Relaxed structures from a DFT study of interstitial Ge at the 90° Shockley partial in Si (Fd-3m)

They can include metastable forms and reference structures, such as a clean host or a free molecule. Learned potentials proposed many of the starting structures, and made any amorphous part.

The defect in the dipole's cell (GeSi576, charge -1, net moment 0.9 μB), relaxed in r2SCAN:
577
Lattice="18.8433 -18.9121 -0.0004 21.0148 18.9121 -0.0003 0 0 15.3992" pbc="T T T"
Si 16.449 -12.997 0.039
Si 23.086 -12.985 0.043
Si 18.665 -12.207 0.037
Si 25.259 -12.145 0.039
Si 11.925 -9.866 0.033
Si 7.476 -6.652 0.047
Si 9.706 -5.79 0.045
Si 35.844 0.415 0.036
Si 30.649 3.443 0.002
Si 30.693 5.836 0.013
Si 32.939 6.643 0.045
Si 26.252 9.062 0
Si 28.489 9.864 0.028
Si 15.173 12.159 0.032
Si 21.761 12.204 0.026
Si 17.359 12.964 0.009
Si 23.974 12.998 0.04
Si 17.273 15.302 0.036
Si 21.015 -16.15 0.089
Si 16.545 -15.354 0.073
Si 9.7 -3.374 0.065
Si 31.852 -2.935 0.077
Si 5.077 -2.747 0.099
Si 38.042 -0.413 0.114
Si 35.35 2.731 0.075
Si 8.649 2.898 0.128
Si 4.346 3.573 0.095
Si 23.882 15.358 0.077
Si 19.441 16.137 0.069
Si 4.754 -0.39 0.248
Si 2.501 0.405 0.172
Si 32.305 -0.69 0.449
Si 9.097 0.62 0.528
Si 11.365 0.627 1.425
Si 34.408 -0.63 1.495
Si 15.745 -0.403 1.695
Si 28.883 -0.448 1.734
Si 24.658 0.406 1.727
Si 19.887 -3.551 1.835
Si 13.149 -3.481 1.823
Si 26.453 -3.547 1.843
Si 15.445 -2.748 1.822
Si 22.119 -2.737 1.831
Si 22.4 -0.388 1.768
Si 18.002 0.39 1.762
Si 18.286 2.738 1.821
Si 24.955 2.751 1.837
Si 11.779 2.91 1.785
Si 20.518 3.548 1.837
Si 27.246 3.493 1.846
Si 13.994 3.595 1.806
Si 14.054 5.935 1.846
Si 15.267 -9.88 1.924
Si 21.946 -9.84 1.92
Si 28.515 -9.796 1.871
Si 17.502 -9.081 1.916
Si 24.142 -9.025 1.913
Si 30.724 -6.783 1.868
Si 17.543 -6.713 1.877
Si 24.166 -6.677 1.879
Si 13.081 -5.862 1.877
Si 19.775 -5.911 1.872
Si 26.373 -5.893 1.864
Si 28.667 -2.803 1.861
Si 20.631 5.907 1.871
Si 27.325 5.87 1.889
Si 16.262 6.7 1.869
Si 22.861 6.702 1.882
Si 9.684 6.8 1.863
Si 16.283 9.044 1.908
Si 22.899 9.063 1.917
Si 11.896 9.813 1.867
Si 18.479 9.854 1.916
Si 25.129 9.851 1.929
Si 17.701 -16.15 1.992
Si 19.897 -15.351 2.007
Si 19.785 -12.995 1.966
Si 15.272 -12.264 1.955
Si 21.983 -12.195 1.962
Si 10.808 -9.033 1.955
Si 10.827 -6.628 1.957
Si 32.912 -6.014 1.975
Si 6.321 -5.883 1.977
Si 32.864 -3.694 2.032
Si 6.252 -3.512 2.013
Si 35.015 -2.841 1.956
Si 8.473 -2.649 2.026
Si 31.696 2.638 1.974
Si 5.44 2.769 2.032
Si 34.054 3.341 1.988
Si 7.568 3.662 2.04
Si 34.056 5.787 1.976
Si 7.506 5.994 1.969
Si 29.581 6.636 1.952
Si 29.602 9.037 1.953
Si 18.444 12.209 1.953
Si 25.11 12.221 1.961
Si 20.647 12.99 1.957
Si 20.554 15.342 1.991
Si 22.745 16.149 2.01
Si 1.435 -0.402 2.091
Si 39.047 0.407 2.055
Si 31.065 0.328 2.161
Si 5.815 0.423 2.201
Si 8.094 -0.31 2.387
Si 12.381 -0.308 3.42
Ge 33.762 0.693 3.353
Si 14.672 0.401 3.594
Si 27.801 0.359 3.635
Si 12.029 -2.65 3.739
Si 19.076 -0.408 3.693
Si 25.587 -0.396 3.706
Si 21.324 0.407 3.703
Si 15 2.745 3.722
Si 17.222 3.534 3.749
Si 10.777 3.761 3.735
Si 18.626 -9.854 3.845
Si 25.22 -9.822 3.842
Si 14.156 -9.065 3.843
Si 20.84 -9.057 3.838
Si 27.417 -9.045 3.799
Si 14.191 -6.683 3.805
Si 20.867 -6.7 3.802
Si 27.415 -6.725 3.787
Si 29.634 -6.048 3.786
Si 16.442 -5.914 3.796
Si 23.078 -5.893 3.798
Si 29.643 -3.742 3.775
Si 16.545 -3.551 3.753
Si 23.171 -3.54 3.764
Si 18.802 -2.758 3.756
Si 25.385 -2.748 3.757
Si 28.309 2.683 3.805
Si 21.601 2.757 3.759
Si 23.855 3.552 3.767
Si 17.326 5.891 3.788
Si 23.966 5.912 3.804
Si 10.781 6.067 3.776
Si 12.999 6.746 3.775
Si 19.539 6.697 3.799
Si 26.216 6.685 3.818
Si 13 9.069 3.795
Si 19.572 9.056 3.835
Si 15.203 9.831 3.841
Si 21.788 9.849 3.846
Si 21.007 -16.155 3.944
Si 16.56 -15.364 3.904
Si 16.441 -13.004 3.881
Si 23.081 -12.992 3.893
Si 18.659 -12.214 3.883
Si 25.253 -12.156 3.888
Si 11.921 -9.872 3.873
Si 7.478 -6.654 3.896
Si 9.707 -5.791 3.893
Si 9.702 -3.375 3.913
Si 30.641 3.411 3.93
Si 4.34 3.568 3.946
Si 30.684 5.813 3.904
Si 32.93 6.634 3.893
Si 26.253 9.062 3.85
Si 28.491 9.861 3.879
Si 15.173 12.164 3.892
Si 21.759 12.208 3.881
Si 17.338 13.023 3.879
Si 23.973 12.999 3.891
Si 17.249 15.388 3.927
Si 23.88 15.357 3.931
Si 19.447 16.129 3.928
Si 31.767 -2.861 3.958
Si 5.075 -2.747 3.95
Si 38.003 -0.437 3.975
Si 2.491 0.401 4.03
Si 35.341 2.751 4.005
Si 8.651 2.9 3.977
Si 4.748 -0.391 4.101
Si 31.169 -0.606 4.365
Si 35.871 0.472 4.424
Si 9.102 0.622 4.376
Si 11.368 0.627 5.274
Si 28.951 -0.644 5.382
Si 15.745 -0.403 5.544
Si 18.003 0.388 5.613
Si 24.572 0.422 5.638
Si 11.78 2.911 5.634
Si 28.519 -9.791 5.721
Si 30.734 -6.776 5.72
Si 17.548 -6.703 5.727
Si 24.141 -6.704 5.727
Si 13.082 -5.863 5.725
Si 19.777 -5.908 5.723
Si 26.345 -5.94 5.71
Si 19.882 -3.551 5.689
Si 26.388 -3.608 5.684
Si 13.15 -3.482 5.672
Si 28.596 -2.929 5.673
Si 15.446 -2.749 5.671
Si 22.111 -2.74 5.688
Si 22.345 -0.388 5.653
Si 18.286 2.736 5.671
Si 24.932 2.762 5.704
Si 20.518 3.548 5.687
Si 27.22 3.517 5.726
Si 13.994 3.595 5.654
Si 14.054 5.935 5.695
Si 20.631 5.906 5.72
Si 16.262 6.698 5.718
Si 22.861 6.701 5.732
Si 9.687 6.804 5.713
Si 11.904 9.818 5.721
Si 17.68 -16.162 5.848
Si 13.076 -13.015 5.834
Si 19.776 -13.004 5.814
Si 15.308 -12.222 5.806
Si 21.974 -12.206 5.81
Si 15.285 -9.852 5.772
Si 21.933 -9.853 5.769
Si 17.515 -9.065 5.765
Si 10.81 -9.035 5.801
Si 24.128 -9.045 5.762
Si 10.828 -6.629 5.804
Si 32.912 -5.959 5.809
Si 6.323 -5.884 5.826
Si 31.926 2.669 5.848
Si 27.315 5.887 5.753
Si 7.509 5.997 5.818
Si 29.575 6.644 5.819
Si 16.283 9.041 5.758
Si 29.601 9.041 5.81
Si 22.9 9.062 5.766
Si 18.477 9.857 5.76
Si 25.13 9.851 5.779
Si 18.44 12.214 5.795
Si 25.112 12.22 5.81
Si 20.643 12.996 5.811
Si 19.88 -15.36 5.857
Si 32.85 -3.618 5.876
Si 6.255 -3.513 5.861
Si 34.986 -2.732 5.867
Si 8.476 -2.649 5.873
Si 1.424 -0.403 5.95
Si 39.022 0.393 5.918
Si 5.444 2.77 5.88
Si 34.147 3.531 5.887
Si 7.571 3.665 5.889
Si 20.549 15.35 5.857
Si 22.744 16.151 5.863
Si 5.824 0.424 6.044
Si 34.593 -0.397 6.146
Si 8.1 -0.31 6.232
Si 32.283 0.336 6.177
Si 12.381 -0.308 7.269
Si 27.995 0.314 7.355
Si 14.673 0.402 7.446
Si 25.707 -0.398 7.497
Si 27.418 -9.047 7.65
Si 27.416 -6.728 7.637
Si 29.636 -6.049 7.638
Si 16.444 -5.91 7.647
Si 23.083 -5.891 7.649
Si 29.636 -3.745 7.612
Si 16.543 -3.549 7.605
Si 23.179 -3.535 7.617
Si 18.799 -2.757 7.611
Si 12.029 -2.651 7.588
Si 25.398 -2.744 7.602
Si 19.058 -0.407 7.558
Si 21.296 0.411 7.579
Si 14.999 2.747 7.573
Si 28.372 2.66 7.613
Si 21.592 2.759 7.616
Si 17.221 3.531 7.598
Si 23.846 3.559 7.63
Si 10.777 3.76 7.585
Si 17.326 5.887 7.636
Si 10.78 6.066 7.626
Si 13 6.743 7.625
Si 19.538 6.697 7.646
Si 13 9.064 7.647
Si 16.448 -13 7.736
Si 23.082 -12.992 7.741
Si 18.663 -12.209 7.733
Si 25.254 -12.156 7.737
Si 11.921 -9.849 7.73
Si 18.629 -9.849 7.695
Si 25.22 -9.823 7.692
Si 14.162 -9.057 7.694
Si 20.843 -9.054 7.69
Si 7.478 -6.651 7.747
Si 14.193 -6.677 7.656
Si 20.871 -6.696 7.654
Si 9.709 -5.79 7.741
Si 30.705 5.795 7.744
Si 23.961 5.919 7.66
Si 26.21 6.694 7.678
Si 19.573 9.056 7.678
Si 26.251 9.069 7.705
Si 15.197 9.839 7.681
Si 21.788 9.847 7.694
Si 28.49 9.866 7.733
Si 15.165 12.176 7.724
Si 21.762 12.205 7.727
Si 17.341 13.004 7.727
Si 23.976 12.998 7.738
Si 21.011 -16.153 7.787
Si 16.545 -15.36 7.768
Si 9.703 -3.374 7.762
Si 31.762 -2.867 7.819
Si 5.08 -2.746 7.796
Si 35.345 2.747 7.806
Si 8.651 2.899 7.827
Si 30.709 3.376 7.759
Si 4.343 3.569 7.794
Si 32.934 6.668 7.75
Si 17.244 15.358 7.774
Si 23.886 15.357 7.777
Si 19.424 16.158 7.782
Si 4.764 -0.389 7.944
Si 37.936 -0.399 7.851
Si 2.515 0.406 7.865
Si 35.666 0.396 8.009
Si 31.293 -0.587 8.208
Si 9.102 0.621 8.224
Si 11.368 0.628 9.123
Si 29.05 -0.609 9.192
Si 15.739 -0.403 9.401
Si 24.659 0.408 9.448
Si 26.421 -3.583 9.53
Si 13.148 -3.48 9.524
Si 19.888 -3.546 9.54
Si 28.637 -2.895 9.516
Si 15.445 -2.748 9.525
Si 22.12 -2.735 9.538
Si 22.4 -0.386 9.485
Si 17.994 0.389 9.475
Si 18.279 2.738 9.524
Si 24.96 2.753 9.54
Si 11.779 2.911 9.484
Si 20.509 3.55 9.54
Si 27.26 3.49 9.545
Si 13.993 3.597 9.506
Si 14.052 5.938 9.548
Si 15.288 -9.845 9.624
Si 21.942 -9.844 9.619
Si 28.518 -9.794 9.572
Si 17.519 -9.06 9.616
Si 24.138 -9.035 9.613
Si 30.734 -6.783 9.572
Si 17.552 -6.697 9.578
Si 24.156 -6.692 9.577
Si 13.082 -5.86 9.577
Si 19.782 -5.904 9.575
Si 26.362 -5.921 9.559
Si 20.627 5.907 9.569
Si 27.33 5.869 9.589
Si 16.261 6.697 9.563
Si 22.856 6.705 9.585
Si 9.686 6.802 9.564
Si 16.284 9.04 9.596
Si 22.898 9.065 9.616
Si 11.902 9.813 9.572
Si 18.48 9.847 9.607
Si 25.127 9.857 9.63
Si 18.449 12.201 9.638
Si 17.7 -16.145 9.697
Si 19.896 -15.349 9.704
Si 13.082 -13.014 9.676
Si 19.786 -12.994 9.663
Si 15.312 -12.215 9.657
Si 21.983 -12.198 9.66
Si 10.809 -9.023 9.656
Si 10.826 -6.622 9.657
Si 32.915 -5.979 9.657
Si 6.322 -5.879 9.674
Si 32.855 -3.645 9.721
Si 6.255 -3.509 9.71
Si 34.991 -2.763 9.714
Si 8.477 -2.649 9.723
Si 39.068 0.411 9.735
Si 31.95 2.658 9.719
Si 5.442 2.77 9.73
Si 34.171 3.528 9.71
Si 7.57 3.664 9.739
Si 7.507 5.996 9.669
Si 29.588 6.632 9.657
Si 29.606 9.037 9.655
Si 25.111 12.224 9.66
Si 20.648 12.996 9.654
Si 20.553 15.351 9.69
Si 22.748 16.15 9.704
Si 1.449 -0.4 9.772
Si 34.607 -0.425 9.907
Si 5.827 0.425 9.895
Si 8.102 -0.309 10.083
Si 32.325 0.316 10.072
Si 12.375 -0.307 11.122
Si 28.059 0.322 11.201
Si 25.759 -0.39 11.341
Si 14.664 0.401 11.297
Si 25.418 -2.732 11.448
Si 12.027 -2.65 11.44
Si 19.082 -0.406 11.403
Si 21.336 0.408 11.417
Si 14.997 2.745 11.423
Si 10.777 3.76 11.436
Si 18.636 -9.841 11.546
Si 25.223 -9.819 11.543
Si 14.164 -9.053 11.546
Si 20.85 -9.047 11.54
Si 27.421 -9.041 11.5
Si 14.194 -6.673 11.507
Si 20.88 -6.689 11.504
Si 27.423 -6.72 11.488
Si 29.643 -6.04 11.488
Si 16.446 -5.907 11.498
Si 23.094 -5.881 11.499
Si 29.652 -3.734 11.462
Si 16.547 -3.546 11.457
Si 23.195 -3.525 11.464
Si 18.805 -2.755 11.461
Si 28.39 2.669 11.462
Si 21.6 2.759 11.458
Si 17.217 3.536 11.451
Si 23.854 3.551 11.464
Si 17.323 5.892 11.487
Si 23.965 5.913 11.502
Si 10.779 6.066 11.478
Si 12.997 6.748 11.479
Si 19.538 6.693 11.497
Si 26.215 6.687 11.513
Si 19.575 9.048 11.527
Si 12.997 9.071 11.503
Si 26.252 9.065 11.548
Si 15.204 9.821 11.526
Si 21.788 9.849 11.543
Si 21.011 -16.151 11.639
Si 16.564 -15.345 11.618
Si 16.459 -12.987 11.586
Si 23.083 -12.989 11.592
Si 18.673 -12.2 11.583
Si 25.255 -12.153 11.588
Si 11.925 -9.848 11.579
Si 7.476 -6.648 11.593
Si 9.707 -5.789 11.595
Si 9.701 -3.373 11.615
Si 5.079 -2.746 11.647
Si 35.369 2.764 11.628
Si 30.727 3.387 11.61
Si 4.343 3.571 11.645
Si 30.712 5.804 11.593
Si 32.943 6.668 11.596
Si 28.488 9.87 11.573
Si 15.182 12.15 11.562
Si 21.762 12.207 11.575
Si 17.356 12.984 11.569
Si 23.975 13 11.589
Si 17.268 15.333 11.608
Si 23.884 15.358 11.625
Si 19.442 16.151 11.616
Si 31.791 -2.891 11.671
Si 38.028 -0.397 11.658
Si 2.511 0.406 11.708
Si 35.809 0.427 11.665
Si 8.65 2.9 11.677
Si 4.761 -0.389 11.791
Si 31.364 -0.614 12.088
Si 9.098 0.622 12.078
Si 11.363 0.627 12.976
Si 29.114 -0.593 13.055
Si 15.742 -0.402 13.245
Si 22.426 -0.386 13.335
Si 18 0.392 13.314
Si 24.696 0.406 13.297
Si 11.778 2.909 13.335
Si 28.52 -9.787 13.424
Si 30.735 -6.755 13.433
Si 17.555 -6.696 13.428
Si 24.164 -6.684 13.428
Si 13.082 -5.86 13.428
Si 19.786 -5.902 13.424
Si 26.371 -5.909 13.41
Si 26.435 -3.569 13.379
Si 13.148 -3.48 13.374
Si 19.897 -3.544 13.39
Si 28.65 -2.869 13.36
Si 15.444 -2.747 13.373
Si 22.132 -2.733 13.387
Si 18.285 2.74 13.372
Si 24.956 2.756 13.381
Si 27.24 3.501 13.376
Si 13.992 3.594 13.356
Si 20.517 3.55 13.387
Si 14.053 5.933 13.396
Si 20.629 5.908 13.42
Si 27.324 5.878 13.432
Si 16.26 6.698 13.417
Si 22.861 6.701 13.431
Si 9.687 6.807 13.415
Si 11.899 9.833 13.429
Si 13.095 -13.011 13.521
Si 19.785 -12.993 13.516
Si 15.32 -12.209 13.507
Si 21.983 -12.195 13.512
Si 15.292 -9.841 13.475
Si 21.945 -9.84 13.471
Si 17.522 -9.057 13.466
Si 10.811 -9.031 13.508
Si 24.141 -9.029 13.463
Si 10.827 -6.626 13.509
Si 32.939 -6.012 13.493
Si 6.321 -5.883 13.525
Si 32.908 -3.694 13.546
Si 35.029 -2.768 13.529
Si 34.8 -0.395 13.549
Si 34.189 3.534 13.547
Si 7.509 5.999 13.52
Si 29.576 6.659 13.488
Si 16.283 9.041 13.453
Si 22.899 9.062 13.464
Si 29.6 9.052 13.496
Si 18.484 9.835 13.456
Si 25.129 9.851 13.478
Si 18.456 12.182 13.483
Si 25.111 12.221 13.51
Si 20.649 12.993 13.503
Si 20.554 15.348 13.537
Si 17.696 -16.147 13.553
Si 19.893 -15.349 13.558
Si 6.253 -3.511 13.561
Si 8.473 -2.648 13.575
Si 1.456 -0.398 13.625
Si 39.078 0.411 13.589
Si 31.97 2.679 13.565
Si 5.444 2.772 13.58
Si 7.571 3.666 13.589
Si 22.748 16.15 13.555
Si 5.817 0.425 13.747
Si 32.573 0.368 13.782
Si 8.094 -0.31 13.935
Si 12.377 -0.308 14.97
Si 28.118 0.339 15.074
Si 14.67 0.402 15.145
Si 19.077 -0.406 15.243
Si 25.797 -0.393 15.199
Si 27.439 -6.694 15.341
Si 29.652 -5.968 15.349
Si 16.443 -5.911 15.347
Si 23.094 -5.88 15.348
Si 29.66 -3.637 15.331
Si 16.546 -3.549 15.304
Si 23.203 -3.524 15.316
Si 18.803 -2.756 15.306
Si 12.026 -2.65 15.29
Si 25.431 -2.731 15.303
Si 21.325 0.408 15.251
Si 15 2.746 15.272
Si 28.355 2.693 15.29
Si 21.603 2.758 15.308
Si 17.221 3.536 15.299
Si 23.859 3.551 15.314
Si 10.775 3.759 15.286
Si 17.325 5.892 15.338
Si 10.779 6.064 15.326
Si 12.998 6.742 15.325
Si 12.999 9.063 15.346
Si 18.632 -9.847 15.397
Si 25.231 -9.807 15.393
Si 14.159 -9.06 15.396
Si 20.847 -9.049 15.391
Si 27.429 -9.022 15.351
Si 14.193 -6.679 15.358
Si 20.879 -6.691 15.354
Si 23.966 5.912 15.352
Si 19.539 6.697 15.35
Si 26.216 6.683 15.365
Si 19.573 9.055 15.385
Si 15.201 9.828 15.385
Si 21.789 9.847 15.393
